DFT results

Task: estimate the r2SCAN molecular dynamics result for the recoil ejection of GeF from the surface of initially bare Ge(100), with buckled dimers (p(2×2)), then modified (added F: 1.6 per nm²) (kick along the outward normal to the group GeF as a whole, which has 3 Ge-Ge bonds to the surface and whose Ge lies 1.68 Å below the highest atom, 1.28 nm² cell at 0 K, one trajectory after a recoil of 5.713 eV).
Answer: peak restoring force on the GeF group 3.21 eV/Å, outward z-displacement of GeF at the point of maximum force 0.97 Å, θ of ejected GeF (from the normal, on clearing the surface) 31 deg, lateral center-of-mass kinetic energy of GeF upon detachment from the surface 0.14 eV, kinetic part of the GeF rovibrational energy at escape 0.06 eV and Ek(slab) when the GeF gets clear of the surface 0.40 eV